Calculated properties

crystal  symmetry  functional  result
Sr2Pt4GaGe3  P-4m2  r²SCAN  Drude plasma energy ħΩ_p 4.56 eV; RMS Fermi velocity 5.62 ×10⁵ m/s; bulk resistivity × electron mean free path 13.8 ×10⁻¹⁶ Ω m²; lowest free-carrier plasma energy 3.12 eV; maximum plasma frequency 5.13 eV; resistivity–mean free path product along the best axis 10.7 ×10⁻¹⁶ Ω m²
Sr2Pt3AuAl4  P-4m2  r²SCAN  Drude plasma energy ħΩ_p 4.66 eV; RMS Fermi velocity 5.79 ×10⁵ m/s; bulk resistivity × electron mean free path 13.8 ×10⁻¹⁶ Ω m²; lowest free-carrier plasma energy 3.52 eV; maximum plasma frequency 5.13 eV; resistivity–mean free path product along the best axis 11.0 ×10⁻¹⁶ Ω m²
RhPt2Al3  P4/mmm  r²SCAN  Drude plasma energy ħΩ_p 6.10 eV; RMS Fermi velocity 7.90 ×10⁵ m/s; bulk resistivity × electron mean free path 11.4 ×10⁻¹⁶ Ω m²; lowest free-carrier plasma energy 5.72 eV; maximum plasma frequency 6.80 eV; resistivity–mean free path product along the best axis 11.3 ×10⁻¹⁶ Ω m²
Mg3In4Sn  C2/m  r²SCAN  Drude plasma energy ħΩ_p 7.74 eV; RMS Fermi velocity 11.9 ×10⁵ m/s; bulk resistivity × electron mean free path 10.4 ×10⁻¹⁶ Ω m²; lowest free-carrier plasma energy 6.69 eV; maximum plasma frequency 8.24 eV; resistivity–mean free path product along the best axis 9.41 ×10⁻¹⁶ Ω m²
Sc4NiRh2Ag  R-3m  r²SCAN  Drude plasma energy ħΩ_p 4.83 eV; RMS Fermi velocity 5.08 ×10⁵ m/s; bulk resistivity × electron mean free path 11.1 ×10⁻¹⁶ Ω m²; lowest free-carrier plasma energy 4.83 eV; maximum plasma frequency 4.84 eV; resistivity–mean free path product along the best axis 11.1 ×10⁻¹⁶ Ω m²
MgAu2  Cmcm  r²SCAN  Drude plasma energy ħΩ_p 7.70 eV; RMS Fermi velocity 11.9 ×10⁵ m/s; bulk resistivity × electron mean free path 10.1 ×10⁻¹⁶ Ω m²; lowest free-carrier plasma energy 7.55 eV; maximum plasma frequency 7.97 eV; resistivity–mean free path product along the best axis 9.52 ×10⁻¹⁶ Ω m²
Sc3Al  Pm-3m  r²SCAN  Drude plasma energy ħΩ_p 2.94 eV; RMS Fermi velocity 3.09 ×10⁵ m/s; bulk resistivity × electron mean free path 19.2 ×10⁻¹⁶ Ω m²; degree of transport spin polarisation 16 %
Mg4PtZn3  P4/mmm  r²SCAN  Drude plasma energy ħΩ_p 7.21 eV; RMS Fermi velocity 10.8 ×10⁵ m/s; bulk resistivity × electron mean free path 10.8 ×10⁻¹⁶ Ω m²; lowest free-carrier plasma energy 6.76 eV; maximum plasma frequency 7.42 eV; resistivity–mean free path product along the best axis 10.4 ×10⁻¹⁶ Ω m²